DFT results

Task: estimate the r²SCAN result for an In atom (bonded to 6 O; 3.96 Å from the defect) at an O vacancy (charge 0; the missing O was bonded to 1 In, 1 Ga and 2 Zn; nearest metals Zn at 2.1 Å, Ga at 2.2 Å, In at 2.3 Å, Zn at 2.4 Å and Zn at 3.0 Å) in amorphous InGaZnO4 of low density (4.75 g/cm³) (remark: not checked against measurements; a learned potential made the glass; with the core hole its sign may differ).
Answer: initial-state contribution to the In 1s binding energy shift from the average over In atoms in the defect-free film 0.22 eV and In 1s binding energy shift without final-state effects, relative to the same atom in the absence of the defect 0.02 eV